First-principles data

PBEsol run on Pd2Au2Bi, (100) film, about 14 Å thick (on the ordered crystal's own axes), with Pt for the outermost Au (remark: doubtful: the cells may differ in a second way, such as a distortion that only some of them made, so their differences needn't come from the stated change) finished: density of states within about 0.2 eV of the Fermi level = 0.580 states/eV per atom
r2SCAN run on KTaO₃ (R3̄, #148), (101̄1) slab, 13.6 Å film finished: electron affinity = 1.29 eV
HSE12s run on Y₃ScIn₄ (P4/mmm, #123), (110) slab, 12.9 Å film (remark: doubtful: it includes the strain energy of another functional's geometry) finished: surface energy = 0.92 J/m²
r²SCAN+D4+SOC run on La6ZnBi2 (P-62m) finished: density of states within about 0.4 eV of the Fermi level = 1.268 states/eV per atom
r²SCAN+SOC run on SrHfPt (P4/nmm, #129), (100) slab, 7.0 Å film finished: density of states within about 0.2 eV of the Fermi level = 1.095 states/eV per atom
PBEsol+SOC run on DyAgTe₂ (P4̄2₁m, #113), (100) slab, 3.5 Å film finished: density of states within about 0.2 eV of the Fermi level = 1.569 states/eV per atom, largest spin moment on one atom = 4.415 μB, largest orbital moment on one atom, in size = 2.941 μB
HSE12 run on MgAgF4 (P21/c), (001) surface, 5.4 Å film (remark: doubtful: it includes the strain energy of another functional's geometry) finished: surface energy = 0.44 J/m²
HSE06 run on PdPt₃Ge₂ (Pmc2₁, #26), (010) slab, 15.2 Å film (remark: doubtful: it includes the strain energy of another functional's geometry) finished: surface energy = 1.30 J/m²
BEEF-vdW run on Cu₂GeSTe₂ (Cm, #8), neutral vacant Ge site, 30-atom cell finished: density of states within about 0.4 eV of the Fermi level = 0.476 states/eV per atom
r2SCAN run on PtS (Fm-3m) finished: lattice constant a = 5.017 Å, density = 11.95 g/cm³, mean distance to the nearest neighbour = 2.509 Å, mean distance from S to its 6 nearest neighbours = 2.509 Å [observed: PtS (cooperite, P42/mmc): density = 10.2 g/cm³ (calculated from X-ray cell)]
MACE-MPA-0 (machine-learned potential) run on In₂Ga₄N₅As (P3, #143), neutral vacant Ga site (4-fold site), 36-atom cell, from the pure elements finished: defect formation energy = 4.44 eV
r2SCAN run on Ni₂Sn (P6₃/mmc, #194) finished: density of states within about 0.4 eV of the Fermi level = 0.578 states/eV per atom
rev-vdW-DF2 run on HfPdSi (P2₁/m, #11) finished: density of states within about 0.4 eV of the Fermi level = 0.307 states/eV per atom
SG4 run on Ta2MoZn (P4/mmm), In substituting for Zn, 1 in 8 finished: density of states within about 0.4 eV of the Fermi level = 0.484 states/eV per atom
SOGGA run on CaRu₂S₄O₂ (C2, #5) (remark: doubtful: it includes the strain energy of another functional's geometry) finished: energy of formation = -0.80 eV per atom
rVV10 run on Pt2Se3Te (C2/m), sheet, 1 layer finished: ionization potential = 5.30 eV